Calculated properties

RPBE + defect scattering theory gives O at a vacancy of Pt near Pt on Al's site in Pt2Al3 (P-3m1, no. 164) (replacing one 1a Al atom) (remark: not checked against measurements) an isotropic average of the dilute-limit defect resistivity per at.% of 47.1 μΩ cm per at.%.